r2SCAN with HSE06 band edges predicts that the Ti interstitial in boron carbide (B4C) [Cm, monoclinic] (growth conditions chosen to minimise the dopant's formation energy, Ti chemical potential -3.05 eV referenced to the element) (remark: a lower state may be missing; an unsure finite-size correction; not checked against measurements) has a charge-state +4 formation energy (EF at the VB maximum) of 3.84 eV, a charge-state +3 formation energy (EF at the VB maximum) of 4.09 eV and a charge-state -4 formation energy (EF at the VB maximum) of 21.95 eV.
r2SCAN predicts that Te-doped InAs (F-43m, 5.6×10²⁰ cm⁻³, 3.12% of As sites substituted) (periodic doping, neutral charge state, lattice vectors held at pristine r2SCAN+rVV10 values, SOC off) (remark: not checked against measurements; the sampled k-points may miss some valleys) has an EF − E_CBM of the pure host at equal electron concentration with a homogeneous compensating background charge of 1.312 eV.